DFT results

europium hydride chloride [P4/nmm, No. 129], La at the Eu position, 1 in 8
functional: PBEsol
lattice constant a: 3.897 Å
lattice constant c: 6.840 Å
mean distance from the doped site to its 4 nearest neighbours: 2.409 Å
change in volume per atom: -0.054 %